When NpAg2Se3 [P31m] is calculated with r2SCAN+rVV10 shifted to the HSE06 gap, the calculated excess of the optical onset over the energy gap is 0.03 eV, the energy at which direct absorption first reaches 10 per micrometre is 2.04 eV, the α_direct at λ = 589 nm is 12 per μm and the ideal PCE at 0.5 μm absorber thickness (direct transitions only) is 28.3 %.
We ran r2SCAN+U shifted to the HSE06 gap on MoScMg2O6 [P1] and found that its calculated excess of the optical onset over the energy gap is 0.09 eV, its energy at which direct absorption first reaches 10 per micrometre is 3.98 eV, its α_direct at λ = 589 nm is 5.0 per μm and its ideal PCE at 0.5 μm absorber thickness (direct transitions only) is 14.5 %.